HSE06+D3(BJ) gives CuNCO (R-3) a calculated band gap of 4.0 eV.
PET-OMat-S (machine-learned potential) predicts that NiCoHfSi3 (#160) ((0001) biaxial strain, ε = +0.5%) has a volume of 15 Å³ per atom.
r²SCAN predicts that Ga2NiIr3 (#164) has a density of 16.02 g/cm³, a mean distance to the nearest neighbour of 2.558 Å, a lattice constant a of 4.231 Å, a lattice constant c of 5.177 Å and a mean distance from the Ir site to its 14 nearest neighbours of 2.763 Å.
r²SCAN gives Cu2C3S3 (#2) a longest distance from S to its first shell of neighbours of 1.757 Å.
GGA-PBEsol predicts that ZnHgPbTe3 (#107) has an energy of formation of -0.1 eV per atom.
r²SCAN+D3(BJ) gives SiBr3 (#148) a shear modulus (Hill average) of 4.67 GPa, a Young's modulus (Hill average) of 11.64 GPa, an elastic constant C11 of 16.84 GPa, an elastic constant C12 of 4.08 GPa and an elastic constant C13 of 2.25 GPa.
r²SCAN predicts that Al6CoNiPt2 (#156) has a density of states within about 0.2 eV of the Fermi level of 0.337 states/eV per atom.
MACE-MPA-0 (machine-learned potential) predicts that Au3SrBa (#38) (under 4 GPa pressure) has a volume of 28 Å³ per atom.
GGA-PBEsol gives BiSnIn2Au (#156) a reflectance at 589 nm of 80.48 %, a refractive index at 589 nm of 1.472, an extinction coefficient at 589 nm of 4.904, a refractive index at 193 nm of 0.539 and an extinction coefficient at 193 nm of 1.829.
GGA-PBEsol predicts that CaTiP2O8 (C2/m) (+2.4% biaxial strain in the (100) plane) has an onset of strong absorption (10 per μm) of 3.085 eV, a reflectance at 589 nm of 13.32 %, a refractive index at 589 nm of 2.150, an extinction coefficient at 589 nm of 0.000, a refractive index at 193 nm of 1.880 and an extinction coefficient at 193 nm of 0.384.
r²SCAN predicts that Al3CoRh2 (#123) has a density of states within about 0.2 eV of the Fermi level of 0.238 states/eV per atom, a spin polarisation near the Fermi level of 43.45 % and a largest spin moment on one atom of 0.667 μB.
GGA-PBEsol gives Hf3Ca4O10 (#139) a hole mass (harmonic mean over directions) of 1.350 m_e.